rhombohedral Ag2NbO6Ta (#146), under 6 GPa pressure; PBEsol; cell length a: 5.427 angstrom; unit-cell edge length c: 13.67 angstrom; ρ: 8.367 g cm⁻³; mean NN distance: 2.021 angstrom; mean Ag-site bond distance (CN = 6): 2.540 angstrom